First-principles data

When Nb4Ga3 (P6/mmm) (under uniaxial strain of +1% in the [1-100] direction, other dimensions fixed) is calculated with DFT-r2SCAN, the density of states within about 0.2 eV of the Fermi level is 0.760 states/eV per atom, the energy relative to the unstrained cell is 1.149 meV/atom and the uniaxial stress, positive in tension is 2.525 GPa.

When V7Ni (I4/mmm) is calculated with optB86b-vdW, the density of states within about 0.2 eV of the Fermi level is 1.002 states/eV per atom.

When Hf4Ga2GeC (P-3m1) is calculated with WC, the density of states within about 0.2 eV of the Fermi level is 0.627 states/eV per atom.

We ran MS1 on Sr4Ni3As (Pmm2) and found that its density of states within about 0.2 eV of the Fermi level is 0.551 states/eV per atom.

We ran DFT-r2SCAN on TiTaGe2Si2 (F222) and found that its density of states within about 0.2 eV of the Fermi level is 0.281 states/eV per atom, its shear modulus (Hill average) is 115.7 GPa, its Young's modulus (Hill average) is 278.2 GPa, its Poisson's ratio (Hill average) is 0.203, its longitudinal speed of sound in a polycrystal is 6.256 km/s and its transverse speed of sound in a polycrystal is 3.821 km/s.

When Pd5Sn2 (P4/mmm) is calculated with DFT-HSE06, the density of states within about 0.2 eV of the Fermi level is 0.186 states/eV per atom, the shear modulus (Hill average) is 54.59 GPa, the Young's modulus (Hill average) is 145.8 GPa, the elastic constant C11 is 192.8 GPa, the elastic constant C12 is 122.3 GPa and the elastic constant C13 is 126.5 GPa.

When ordered Ta0.5Nb1.5PdSi2 (Cm) is calculated with r2SCAN+rVV10, the density of states within about 0.2 eV of the Fermi level is 0.287 states/eV per atom.

When Co4Cu5Ni (P2/m) (+1.6% uniaxial strain along [100]) is calculated with DFT-r2SCAN, the density of states within about 0.2 eV of the Fermi level is 0.655 states/eV per atom, the spin polarisation near the Fermi level is -55.04 %, the largest spin moment on one atom is 1.935 μB, the energy relative to the unstrained cell is 1.731 meV/atom and the uniaxial stress, positive in tension is 3.233 GPa.

When ZnAl2B6 (P6/mmm) is calculated with AM05, the density of states within about 0.2 eV of the Fermi level is 0.105 states/eV per atom.

When Ni2In-type MnFeGe (P63/mmc) (+1% uniaxial strain along [1-100]) is calculated with DFT-PBEsol, the density of states within about 0.2 eV of the Fermi level is 0.749 states/eV per atom, the spin polarisation near the Fermi level is 1.05 %, the largest spin moment on one atom is 2.210 μB, the energy relative to the unstrained cell is 0.770 meV/atom and the uniaxial stress, positive in tension is 2.068 GPa.

When TlGeTe3 (P-31m) is calculated with rev-vdW-DF2, the density of states within about 0.2 eV of the Fermi level is 0.512 states/eV per atom.

We ran vdW-DF3-opt2 on NiCu6 (C2/m) and found that its density of states within about 0.2 eV of the Fermi level is 0.427 states/eV per atom.